Task: estimate the SevenNet-l3i5 (machine-learned potential) result for MnHf5As4 (C2/m) (remark: doubtful: the cell and its end members may not have kept one structure).
Answer: energy of mixing from Mn3As2 and Hf3As2 in the C2/m structure -80.94 meV/atom

Q: What does PBE give for Mn5HfAs4 (Cm) (remark: doubtful: it includes the strain energy of another functional's geometry)?
A: The energy of mixing from Mn3As2 and Hf3As2 in the C2/m structure is -35.86 meV/atom.